DFT results

Compound; System; Method; Result
intermediate of the gas-phase silylation Hf(N(CH3)2)4 + SiH2Cl2 → Hf(N(CH3)2)3(SiHCl2) + HN(CH3)2; spin multiplicity 1, reacting bonds limited to the existing Hf-N and the new H-N; ωB97X-D3(BJ); "H–N distance (bond formed in the reaction) 1.02 Å; Mayer bond index of the H-N bond that the reaction creates 0.91"
transition state of the gas-phase protolysis W((CH3)3CN)2(N(CH3)2)2 + HCOOH → W((CH3)3CN)2(N(CH3)2)(HCOO) + HN(CH3)2; on the singlet surface; ωB97X-D3(BJ); "H···N separation in the nascent bond 1.48 Å; Mayer bond index for the forming H-N bond 0.27"